First-principles data

formula & system & theory & remark & result \\
\hline
amorphous In-Ga oxide (In:Ga = 1:1) & In atom (bonded to 5 O; 2.94 Å from the defect) at interstitial H (charge -1; as a hydroxyl; nearest metals Ga at 2.4 Å, Ga at 2.4 Å, Ga at 2.6 Å, In at 2.9 Å and In at 3.1 Å) & DFT (r2SCAN) & such values missed their lab check, which had only other elements; a learned potential made the glass; it may ionize in a larger cell; metals trap two of the electrons, and in HSE06 such forms are almost never as stable as charge +1; includes a lasting rearrangement of the glass & ¹¹⁵In C_Q -348 MHz; electric-field-gradient (EFG) asymmetry η 0.61 \\
melt-quenched amorphous InGaZnO$_{4}$ (quench rate 270 K/ps) & In atom (bonded to 6 O; 3.28 Å from the defect) at an O vacancy holding two H (charge +2; as one H on metal and a hydroxyl; the missing O was bonded to 1 In, 1 Ga and 2 Zn; nearest metals Ga at 1.8 Å, Zn at 2.1 Å, In at 2.3 Å, Zn at 2.5 Å and Zn at 3.3 Å) & HSE06 on r2SCAN geometries & such values missed their lab check, which had only other elements; a learned potential made the glass & ¹¹⁵In C_Q -156 MHz \\
In-Ga-Zn oxide (amorphous, 1:1:4 metal atomic ratio) & In atom (bonded to 5 O at 2.04 to 2.26 Å), quenched structure 2, no defects & r2SCAN with semicore states & such values missed their lab check, which had only other elements; a learned potential made the glass & ¹¹⁵In C_Q -284 MHz \\
amorphous InZnO_x (In/Zn = 5/1) & In atom (bonded to 5 O; 2.72 Å from the defect) at interstitial H (charge -1; as a hydroxyl; nearest metals In at 2.4 Å, In at 2.7 Å, In at 2.7 Å, In at 2.7 Å and In at 2.8 Å) & HSE06 on r2SCAN geometries & such values missed their lab check, which had only other elements; a learned potential made the glass; it may ionize in a larger cell; metals trap two of the electrons, and in HSE06 such forms are almost never as stable as charge +1 & ¹¹⁵In C_Q 173 MHz \\
amorphous form of In$_{2}$O$_{3}$ & In atom (bonded to 6 O; 3.69 Å from the defect) at interstitial H (charge -1; as a hydroxyl; nearest metals In at 2.7 Å, In at 2.9 Å, In at 2.9 Å, In at 3.0 Å and In at 3.2 Å) & HSE06 on r2SCAN geometries & such values missed their lab check, which had only other elements; a learned potential made the glass; the structure isn't a minimum in HSE06; it may ionize in a larger cell; metals trap two of the electrons, and in HSE06 such forms are almost never as stable as charge +1; includes a lasting rearrangement of the glass & ¹¹⁵In C_Q 327 MHz \\
amorphous InGaO_x (In/Ga = 2/1) & In atom (bonded to 5 O at 2.08 to 2.21 Å), quenched structure 1, no defects & DFT (r2SCAN) & such values missed their lab check, which had only other elements; a learned potential made the glass & ¹¹⁵In C_Q 230 MHz; electric-field-gradient (EFG) asymmetry η 0.64 \\
In-Ga-Zn oxide (amorphous, 1:1:2 metal atomic ratio) & In atom (bonded to 6 O; 3.39 Å from the defect) at an O vacancy (charge 0; the missing O was bonded to 1 In, 1 Ga and 2 Zn; nearest metals Ga at 1.7 Å, Zn at 1.7 Å, In at 1.8 Å, Zn at 2.3 Å and In at 3.4 Å) & LAK on r2SCAN geometries & such values missed their lab check, which had only other elements; a learned potential made the glass & ¹¹⁵In C_Q 358 MHz \\
amorphous InZnO_x (In/Zn = 1/2) & In atom (bonded to 6 O at 2.18 to 2.38 Å), quenched structure 1, no defects & LAK on r2SCAN geometries & such values missed their lab check, which had only other elements; a learned potential made the glass & ¹¹⁵In C_Q 89 MHz \\
amorphous InZnO_x (In/Zn = 1/1) & In atom (bonded to 5 O at 2.07 to 2.29 Å), quenched structure 1, no defects & DFT (r2SCAN) & such values missed their lab check, which had only other elements; a learned potential made the glass & ¹¹⁵In C_Q -229 MHz; electric-field-gradient (EFG) asymmetry η 0.31 \\
In-Ga-Zn oxide (amorphous, 2:2:1 metal atomic ratio) & In atom (bonded to 5 O; 3.71 Å from the defect) at interstitial H (charge -1; as H on metal; nearest metals In at 1.8 Å, Ga at 2.7 Å, In at 2.9 Å, Ga at 3.3 Å and Ga at 3.7 Å) & DFT (r2SCAN) & such values missed their lab check, which had only other elements; a learned potential made the glass; usually not the lowest form at this charge; includes a lasting rearrangement of the glass & ¹¹⁵In C_Q -312 MHz; electric-field-gradient (EFG) asymmetry η 0.29 \\
In-Ga-Zn oxide (amorphous, 5:1:3 metal atomic ratio) & In atom (bonded to 5 O; to 6 O without the defect; 2.56 Å from the defect) at an O vacancy (charge +2; the missing O was bonded to 3 In; nearest metals In at 2.3 Å, In at 2.6 Å, In at 2.6 Å, Zn at 2.9 Å and In at 2.9 Å) & DFT (r2SCAN) & such values missed their lab check, which had only other elements; a learned potential made the glass & ¹¹⁵In C_Q 227 MHz; electric-field-gradient (EFG) asymmetry η 0.39 \\
In-Ga-Zn oxide (amorphous, 10:1:1 metal atomic ratio) & In atom (bonded to 5 O; 2.09 Å from the defect) at an O vacancy (charge +2; the missing O was bonded to 4 In; nearest metals In at 2.1 Å, In at 2.3 Å, In at 2.7 Å, In at 2.9 Å and In at 3.2 Å) & HSE06 on r2SCAN geometries & such values missed their lab check, which had only other elements; a learned potential made the glass & ¹¹⁵In C_Q 312 MHz \\
amorphous In-Ga-Zn oxide (In:Ga:Zn = 2:3:1) & In atom (bonded to 5 O; 3.70 Å from the defect) at interstitial H (charge +1; as a hydroxyl; nearest metals Ga at 2.4 Å, Ga at 2.5 Å, Ga at 2.8 Å, Ga at 2.8 Å and In at 3.2 Å) & HSE06 on r2SCAN geometries & such values missed their lab check, which had only other elements; a learned potential made the glass & ¹¹⁵In C_Q -110 MHz \\
amorphous InZnO_x (In/Zn = 1/5) & In atom (bonded to 5 O at 2.08 to 2.22 Å), quenched structure 1, no defects & r2SCAN with semicore states & such values missed their lab check, which had only other elements; a learned potential made the glass & ¹¹⁵In C_Q 318 MHz \\
In-Ga-Zn oxide (amorphous, 4:1:1 metal atomic ratio) & In atom (bonded to 6 O; 3.62 Å from the defect) at an O vacancy holding two H (charge 0; as two H on metals; the missing O was bonded to 2 In, 1 Ga and 1 Zn; nearest metals Ga at 2.0 Å, In at 2.4 Å, Zn at 2.4 Å, In at 2.5 Å and In at 3.2 Å) & HSE06 on r2SCAN geometries & such values missed their lab check, which had only other elements; a learned potential made the glass & ¹¹⁵In C_Q 66 MHz \\
In-Ga-Zn oxide (amorphous, 3:1:2 metal atomic ratio) & In atom (bonded to 5 O at 2.07 to 2.21 Å), quenched structure 1, no defects & HSE06 on r2SCAN geometries & such values missed their lab check, which had only other elements; a learned potential made the glass & ¹¹⁵In C_Q -145 MHz \\